At the transition-state theory on rev-vdW-DF2//r2SCAN+rVV10 level, the reaction O-H* + MoF6 → O-MoF5* + HF at a full inhibitor layer of bis(dimethylamino)dimethylsilane (bound by SiMe2(NMe2)2 + H* → SiC4H12N* + C2H7N; 1.8 per nm²), less one molecule per cell, on a-Al₂O₃ with a surface OH coverage of 7.2 per nm² (A = 1.11 nm², P = 10 Pa) (remark: not checked against measurements; one patch of a glass that a learned potential made; the slab has a lower form; with estimated vibrations) shows a Arrhenius activation energy of the reaction from the adsorbed state (400 °C) of 0.50 eV, a log10 of the rate constant of the reaction from the adsorbed state in s⁻¹ (400 °C) of 9.5, a log10 of the reverse rate constant in s⁻¹ (400 °C) of 5.2 and a log10 of the reaction probability per collision (400 °C) of -2.5.
At the transition-state theory on rev-vdW-DF2//r2SCAN+rVV10 level, the reaction PhSH → SPh* + H* (by S-H scission; PhSH = benzenethiol) on bare Cu(111) (0.88 nm² cell, gas at 10 Pa) (remark: this method missed its lab check on sticking probabilities) shows a Arrhenius activation energy of the reaction from the adsorbed state (250 °C) of 0.34 eV, a log10 of the rate constant of the reaction from the adsorbed state in s⁻¹ (250 °C) of 9.6, a log10 of the reverse rate constant in s⁻¹ (250 °C) of 3.6 and a log10 of the reaction probability per collision (250 °C) of -0.4.
According to transition-state theory on rev-vdW-DF2//r2SCAN+rVV10, the reaction O-H* + Hf(OtBu)4 → O-Hf(OtBu)3* + tBuOH (Hf(OtBu)4 = tetrakis(tert-butoxo)hafnium) on a-HfO₂ with a surface OH coverage of 6.7 per nm² (A = 2.39 nm², P = 10 Pa) (remark: this method missed its lab check on sticking probabilities; one patch of a glass that a learned potential made) has a Arrhenius activation energy of the reaction from the adsorbed state (250 °C) of 0.23 eV, a log10 of the rate constant of the reaction from the adsorbed state in s⁻¹ (250 °C) of 11.1 and a log10 of the reaction probability per collision (250 °C) of 0.0.
At the transition-state theory on optB88-vdW//r2SCAN+rVV10 level, the reaction O-H* + MoOCl4 → O-MoOCl3* + HCl on hydroxylated α-cristobalite SiO₂(101) (4.9 single silanols/nm²) (A = 1.63 nm², P = 10 Pa) (remark: r2SCAN+rVV10 missed its lab check on sticking probabilities; a lower path may exist) shows a Arrhenius activation energy of the reaction from the adsorbed state (250 °C) of 0.64 eV, a log10 of the rate constant of the reaction from the adsorbed state in s⁻¹ (250 °C) of 6.8, a log10 of the reverse rate constant in s⁻¹ (250 °C) of 7.9 and a log10 of the reaction probability per collision (250 °C) of -2.1.
At the transition-state theory on r2SCAN+rVV10 level, the reaction O-H* + Ge2H6 → O-GeH2(GeH3)* + H2 on a-Si₂N₂O surface with 1.7 NH₂ nm⁻², 3.4 OH nm⁻² and 3.4 NH nm⁻² (A = 1.18 nm², P = 10 Pa) (remark: this method missed its lab check on sticking probabilities; its edge-sharing tetrahedra may be unusually reactive; one patch of a glass that a learned potential made; the slab has a lower form; with estimated vibrations) shows a Arrhenius activation energy of the reaction from the adsorbed state (250 °C) of 1.66 eV, a log10 of the prefactor of the reaction from the adsorbed state in s⁻¹ (250 °C) of 11.2, a log10 of the rate constant of the reaction from the adsorbed state in s⁻¹ (250 °C) of -4.8, a log10 of the reverse rate constant in s⁻¹ (250 °C) of -2.0 and a log10 of the reaction probability per collision (250 °C) of -17.2.
At the transition-state theory on HSE06-D3(BJ)//r2SCAN+rVV10 level, the reaction N-H* + Hf(OtBu)4 → N-Hf(OtBu)3* + tBuOH (Hf(OtBu)4 = tetrakis(tert-butoxo)hafnium) at a full inhibitor layer of acetic acid (bound by AcOH + NH2* → C2H3O2* + NH3; 4.3 per nm²), less one molecule per cell, on amorphous Si3N4 with 4.3 NH2 and 4.3 NH per nm² (1.16 nm² cell, gas at 10 Pa) (remark: not checked against measurements; crowded by its periodic images; its edge-sharing tetrahedra may be unusually reactive; one patch of a glass that a learned potential made; the slab has a lower form; with estimated vibrations) shows a Arrhenius activation energy of the reaction from the adsorbed state (250 °C) of 2.37 eV and a log10 of the rate constant of the reaction from the adsorbed state in s⁻¹ (250 °C) of -9.8.
At the transition-state theory on rev-vdW-DF2//r2SCAN+rVV10 level, the reaction O-[C3H9Si]* + Ru(EtCp)2 → O-Ru(EtCp)* + [C3H9Si]EtCp (Ru(EtCp)2 = bis(ethylcyclopentadienyl)ruthenium) at a full inhibitor layer of (dimethylamino)trimethylsilane (bound by SiMe3(NMe2) + H* → SiC3H9* + C2H7N; 3.4 per nm²) on amorphous TiO2 with 4.1 OH per nm² (1.46 nm² cell, gas at 10 Pa) (remark: not checked against measurements; a higher saddle may lie on the way; one patch of a glass that a learned potential made; with estimated vibrations) shows a Arrhenius activation energy of the reaction from the adsorbed state (250 °C) of 4.08 eV, a log10 of the rate constant of the reaction from the adsorbed state in s⁻¹ (250 °C) of -26.6, a log10 of the reverse rate constant in s⁻¹ (250 °C) of 4.3 and a log10 of the reaction probability per collision (250 °C) of -39.6.
At the transition-state theory on rev-vdW-DF2//r2SCAN+rVV10 level, the reaction C6H18NSi2* + H2O → SiMe3(NHSiMe3) + OH* at a full inhibitor layer of hexamethyldisilazane (bound by SiMe3(NHSiMe3) → Si2C6H18N* + ½ H2; 2.0 per nm²) on bare tungsten(110) (A = 1.48 nm², P = 10 Pa) (remark: r2SCAN+rVV10 missed its lab check on layers' densities and losses; a higher saddle may lie on the way; includes a rearrangement of the surface; some of the layer's molecules broke further as it was packed) shows a Arrhenius activation energy of the reaction from the adsorbed state (250 °C) of 0.74 eV and a log10 of the rate constant of the reaction from the adsorbed state in s⁻¹ (250 °C) of 8.2.
According to transition-state theory on r2SCAN+rVV10, the reaction [C2H3O2]* + HfCp2Cl2 → Cl* + [C2H3O2]Hf(C5H5)2Cl* (HfCp2Cl2 = dichlorobis(cyclopentadienyl)hafnium) at a full inhibitor layer of acetic acid (bound by AcOH → C2H3O2* + ½ H2; 7.6 per nm²) on bare ruthenium(0001) (A = 1.57 nm², P = 10 Pa) (remark: not checked against measurements; from a constrained structure, not a true saddle; with estimated vibrations) has a Arrhenius activation energy of the reaction from the adsorbed state (250 °C) of 3.59 eV, a log10 of the prefactor of the reaction from the adsorbed state in s⁻¹ (250 °C) of 11.6, a log10 of the rate constant of the reaction from the adsorbed state in s⁻¹ (250 °C) of -22.9 and a log10 of the reaction probability per collision (250 °C) of -37.1.
At the transition-state theory on rev-vdW-DF2//r2SCAN+rVV10 level, the reaction Mo(NtBu)2(NMe2)2 → Mo(NtBu)2(NMe2)* + NMe2* (Mo(NtBu)2(NMe2)2 = bis(tert-butylimido)bis(dimethylamido)molybdenum) at a full inhibitor layer of 3-hexyne (bound by hexyne → C6H9* + ½ H2; 3.3 per nm²) on bare molybdenum(110) (A = 1.54 nm², P = 10 Pa) (remark: not checked against measurements; from a constrained structure, not a true saddle; its electronic state is in doubt; with estimated vibrations) shows a Arrhenius activation energy of the reaction from the adsorbed state (250 °C) of 3.83 eV and a log10 of the rate constant of the reaction from the adsorbed state in s⁻¹ (250 °C) of -28.5.
At the transition-state theory on r2SCAN+rVV10 level, the reaction [C5H4N]* + Ru(EtCp)2 → EtCp* + [C5H4N]Ru(EtCp)* (Ru(EtCp)2 = bis(ethylcyclopentadienyl)ruthenium) at a full inhibitor layer of pyridine (bound by pyridine → C5H4N* + ½ H2; 4.5 per nm²), less one molecule per cell, on bare TiN(100) (1.78 nm² cell, gas at 10 Pa) (remark: not checked against measurements; a structure isn't fully relaxed; from a constrained structure, not a true saddle; its electronic state is in doubt; with estimated vibrations) shows a Arrhenius activation energy of the reaction from the adsorbed state (250 °C) of 5.95 eV, a log10 of the prefactor of the reaction from the adsorbed state in s⁻¹ (250 °C) of 13.5 and a log10 of the rate constant of the reaction from the adsorbed state in s⁻¹ (250 °C) of -43.8.
According to transition-state theory on r2SCAN+rVV10, the reaction Ru(CO)3(tmm·H)* + H2 → RuH(CO)3(tmm·H)* + H* (with that H on an atom that held the fragment, and then RuC7H8O3 leaves to the gas) on O-bound Ru(CO)₃(TMM·H) complex from the reaction of Ru(TMM)(CO)₃ (TMM = trimethylenemethane) with surface O-H on amorphous Ta₂O₅ having 4.7 OH per nm² (A = 1.27 nm², P = 10 Pa) (remark: not checked against measurements; one patch of a glass that a learned potential made; the slab has a lower form) has a Arrhenius activation energy of the reaction from the adsorbed state (250 °C) of 1.11 eV, a log10 of the prefactor of the reaction from the adsorbed state in s⁻¹ (250 °C) of 11.3, a log10 of the rate constant of the reaction from the adsorbed state in s⁻¹ (250 °C) of 0.6, a log10 of the reverse rate constant in s⁻¹ (250 °C) of -0.7, a Arrhenius activation energy of desorption of the gaseous product (250 °C) of 0.99 eV and a log10 of the prefactor of desorption of the gaseous product in s⁻¹ (250 °C) of 19.2.
According to transition-state theory on optB88-vdW//r2SCAN+rVV10, the reaction OH* + aniline → NHPh* + H2O on OH-covered wurtzite CoO(0001) (5.7 bridging OH/nm²) as a model for the native oxide on Co (A = 1.40 nm², P = 10 Pa) (remark: r2SCAN+rVV10 missed its lab check on sticking probabilities; includes a rearrangement of the surface; this method nearly closes the oxide's gap) has a Arrhenius activation energy of the reaction from the adsorbed state (250 °C) of 0.65 eV and a log10 of the rate constant of the reaction from the adsorbed state in s⁻¹ (250 °C) of 6.4.
At the transition-state theory on HSE06-D3(BJ)//r2SCAN+rVV10 level, the reaction [C2H5O]* + HfCl4 → Cl* + [C2H5O]HfCl3 at a full inhibitor layer of ethanol (bound by EtOH + OH* → C2H5O* + H2O; 5.6 per nm²), less one molecule per cell, on native copper oxide modeled as Cu₂O(100) with 5.6 bridging OH nm⁻² (A = 1.43 nm², P = 10 Pa) (remark: not checked against measurements; from a constrained structure, not a true saddle; with estimated vibrations) shows a Arrhenius activation energy of the reaction from the adsorbed state (250 °C) of 1.01 eV, a log10 of the rate constant of the reaction from the adsorbed state in s⁻¹ (250 °C) of 3.4 and a log10 of the reaction probability per collision (250 °C) of -3.5.
At the transition-state theory on HSE06-D3(BJ)//r2SCAN+rVV10 level, the reaction Ru(chd)(CO)3 → Ru(chd)(CO)2* + CO (Ru(chd)(CO)3 = tricarbonyl(1,3-cyclohexadiene)ruthenium) on amorphous MoO3 with 4.1 OH per nm² (a model of molybdenum's native oxide) (1.46 nm² cell, gas at 10 Pa) (remark: r2SCAN+rVV10 missed its lab check on sticking probabilities; an electron probably moves on adsorption; from a constrained structure, not a true saddle; one patch of a glass that a learned potential made; with estimated vibrations) shows a Arrhenius activation energy of the reaction from the adsorbed state (250 °C) of 1.05 eV and a log10 of the rate constant of the reaction from the adsorbed state in s⁻¹ (250 °C) of 2.4.